Simulation summary

YPtGa (Pnma) by r²SCAN → electron occupation of the 4d subshell per yttrium atom 2.0, band center ε_4d − E$_F$ of occupied Y states -2.77 eV, electron occupation of the 5d subshell per platinum atom 8.9, band center ε_5d − E$_F$ of occupied Pt states -3.64 eV, electron occupation of the 4s subshell per gallium atom 1.2, band center ε_4s − E$_F$ of occupied Ga states -6.80 eV
K$_4$SnO$_3$ (Pbca) by r²SCAN → electron occupation of the 3p subshell per potassium atom 5.9, normalized first moment of the occupied K 3p projected density of states about the VBM -13.90 eV, electron occupation of the 5s subshell per tin atom 1.2, normalized first moment of the occupied Sn 5s projected density of states about the VBM -5.10 eV, electron occupation of the 5p subshell per tin atom 1.5, normalized first moment of the occupied Sn 5p projected density of states about the VBM -2.35 eV
LiLaTiO4 (P4/nmm) by r²SCAN → electron occupation of the 2p subshell per oxygen atom 4.9, normalized first moment of the occupied O 2p projected density of states about the VBM -2.05 eV
Mg3PtAl3Si2 (P-62m) by r²SCAN → electron occupation of the 5d subshell per platinum atom 9.1, band center ε_5d − E$_F$ of occupied Pt states -4.29 eV, electron occupation of the 3p subshell per aluminum atom 2.5, band center ε_3p − E$_F$ of occupied Al states -4.09 eV, electron occupation of the 3p subshell per silicon atom 3.7, band center ε_3p − E$_F$ of occupied Si states -2.93 eV
Ga$_2$S$_3$ (P2$_1$/c) by r²SCAN → electron occupation of the 4s subshell per gallium atom 1.0, normalized first moment of the occupied Ga 4s projected density of states about the VBM -7.23 eV, electron occupation of the 4p subshell per gallium atom 1.6, electron occupation of the 3p subshell per sulfur atom 4.6, normalized first moment of the occupied S 3p projected density of states about the VBM -2.41 eV
Sr$_2$Pt$_3$ (Immm) by r²SCAN → electron occupation of the 5d subshell per platinum atom 9.3, band center ε_5d − E$_F$ of occupied Pt states -3.01 eV
EuGe2-type CaSi$_2$ by r²SCAN → electron occupation of the 3p subshell per silicon atom 3.2, band center ε_3p − E$_F$ of occupied Si states -3.89 eV
Ca3Pt8Au (R3m) by r²SCAN → electron occupation of the 5d subshell per platinum atom 9.1, band center ε_5d − E$_F$ of occupied Pt states -3.18 eV, electron occupation of the 5d subshell per gold atom 9.8, band center ε_5d − E$_F$ of occupied Au states -3.64 eV
Sc$_4$Mo$_2$Sn$_3$C$_3$ (C2/c) by r²SCAN → electron occupation of the 3d subshell per scandium atom 1.9, band center ε_3d − E$_F$ of occupied Sc states -2.62 eV, electron occupation of the 4d subshell per molybdenum atom 5.1, band center ε_4d − E$_F$ of occupied Mo states -3.00 eV, electron occupation of the 5s subshell per tin atom 1.5, band center ε_5s − E$_F$ of occupied Sn states -7.61 eV
MnFeN2 (I-42d) by r²SCAN → electron occupation of the 3d subshell per manganese atom 5.2, band center ε_3d − E$_F$ of occupied Mn states -3.48 eV, electron occupation of the 3d subshell per iron atom 6.1, band center ε_3d − E$_F$ of occupied Fe states -3.74 eV, electron occupation of the 2p subshell per nitrogen atom 4.3, band center ε_2p − E$_F$ of occupied N states -4.72 eV
Nd$_4$S$_3$Br$_6$ (C2/c) by r2SCAN+rVV10 → electron occupation of the 5d subshell per neodymium atom 1.7, electron occupation of the 3p subshell per sulfur atom 4.7, normalized first moment of the occupied S 3p projected density of states about the VBM -1.37 eV, electron occupation of the 4p subshell per bromine atom 5.4, normalized first moment of the occupied Br 4p projected density of states about the VBM -2.22 eV
CsInVBr6 (P312) by r2SCAN+U+rVV10 → electron occupation of the 5p subshell per cesium atom 6.0, normalized first moment of the occupied Cs 5p projected density of states about the VBM -8.07 eV, electron occupation of the 5s subshell per indium atom 0.9, normalized first moment of the occupied In 5s projected density of states about the VBM -6.79 eV, electron occupation of the 5p subshell per indium atom 1.5, electron occupation of the 3d subshell per vanadium atom 3.6